DFT results

* GdSc15O24 (space group R-3): a learned potential, quasi-harmonic to first order, on a structure that the potential relaxed and DFT didn't αc (300 K, MLIP) 5.7 ×10⁻⁶ K⁻¹